{"formula": "NiAl (nickel monoaluminide)", "sg": "Pm-3m", "case": "Au-for-Ni substitution (Au_Ni), rich limits from the elemental reference phases or the onset of spontaneous vacancy formation, neglecting secondary compound phases", "xc": "r²SCAN", "remark": "not checked against measurements", "solution energy of Au under Ni-rich conditions, relative to bulk Au [eV]": 1.17, "solution energy of Au under Al-rich conditions, relative to bulk Au [eV]": 0.12}
{"formula": "an extra Ru atom in hydrogenated amorphous silicon, with 10% H", "case": "charge 0, mean over cells' lowest sites", "xc": "r2SCAN+rVV10 on r2SCAN geometries", "remark": "not checked against measurements; a learned potential made the glass; the glass settled further in some cells", "dissolution energy relative to bulk Ru [eV]": -0.79, "insertion energy relative to an isolated Ru atom [eV]": -7.46}